Computed values

## Sr₉Cr₅O₁₈ (space group Cmc2₁)
r2SCAN+U results
effective valence band density of states (300 K): 4.3e+20 cm⁻³
energy separation to the next valence band of the same spin: 0.00 eV
splitting between the highest spin-up and highest spin-down valence states: 0.10 eV

## Fe₃Cr₂Ti(PO₄)₆ (space group P1)
r2SCAN+U results
effective valence band density of states (300 K): 7e+20 cm⁻³
energy separation to the next valence band of the same spin: 1.18 eV
splitting between the highest spin-up and highest spin-down valence states: 2.41 eV

## In₂UBr₂Cl₄ (space group C2/m)
r2SCAN+U results
effective valence band density of states (300 K): 3.1e+20 cm⁻³
energy separation to the next valence band of the same spin: 0.01 eV
splitting between the highest spin-up and highest spin-down valence states: 0.27 eV

## CuFeCr4Se4S4 (space group F-43m)
DFT-r2SCAN results
effective valence band density of states (300 K): 2.1e+19 cm⁻³
energy separation to the next valence band of the same spin: 0.00 eV
splitting between the highest spin-up and highest spin-down valence states: 0.41 eV

## Na₆TiI₈ (space group R3̄m)
r2SCAN+U+rVV10 results
effective valence band density of states (300 K): 5.3e+20 cm⁻³
energy separation to the next valence band of the same spin: 0.00 eV
splitting between the highest spin-up and highest spin-down valence states: 1.35 eV

## C₈H₁₃CuN₅O₇ (space group P1̄)
r2SCAN+rVV10 results
effective valence band density of states (300 K): 8.9e+20 cm⁻³
energy separation to the next valence band of the same spin: 0.00 eV
splitting between the highest spin-up and highest spin-down valence states: 0.07 eV

## CsMn₂SnCl₈ (space group P3̄)
r2SCAN+U+rVV10 results
effective valence band density of states (300 K): 1e+21 cm⁻³
energy separation to the next valence band of the same spin: 1.24 eV
splitting between the highest spin-up and highest spin-down valence states: 0.90 eV

## V₁₂O₂₉ (space group P1̄)
r2SCAN+U results
effective valence band density of states (300 K): 1.2e+20 cm⁻³
energy separation to the next valence band of the same spin: 0.06 eV
splitting between the highest spin-up and highest spin-down valence states: 1.68 eV

## C4H4N2NiO10V4 (space group Cmcm)
r2SCAN+rVV10 results
effective valence band density of states (300 K): 4.7e+20 cm⁻³
energy separation to the next valence band of the same spin: 0.00 eV
splitting between the highest spin-up and highest spin-down valence states: 1.76 eV

## Na₃NpO₄(OH)₂·6H₂O (space group C2/c)
r2SCAN+rVV10 results
effective valence band density of states (300 K): 1.6e+21 cm⁻³
energy separation between the two highest valence bands: 0.00 eV

## Li3MnV(P2O7)2 (space group P1)
r2SCAN+U results
effective valence band density of states (300 K): 3e+20 cm⁻³
energy separation to the next valence band of the same spin: 0.10 eV
splitting between the highest spin-up and highest spin-down valence states: 1.59 eV

## potassium ferrate(V) (K₃FeO₄) (space group Pnma)
r2SCAN+U results
effective valence band density of states (300 K): 1.2e+20 cm⁻³
energy separation to the next valence band of the same spin: 0.00 eV
splitting between the highest spin-up and highest spin-down valence states: 1.19 eV

## La₂NpO₆ (space group C2/m)
DFT-r2SCAN results
effective valence band density of states (300 K): 2.3e+20 cm⁻³
energy separation to the next valence band of the same spin: 0.99 eV
splitting between the highest spin-up and highest spin-down valence states: 0.83 eV

## KMnVCl₆ (space group P312)
r2SCAN+U+rVV10 results
effective valence band density of states (300 K): 1.8e+20 cm⁻³
energy separation to the next valence band of the same spin: 0.16 eV
splitting between the highest spin-up and highest spin-down valence states: 1.25 eV

## Ba₂NpSnS₆ (space group P2₁/c)
r2SCAN+rVV10 results
effective valence band density of states (300 K): 9.6e+19 cm⁻³
energy separation to the next valence band of the same spin: 0.00 eV
splitting between the highest spin-up and highest spin-down valence states: 0.53 eV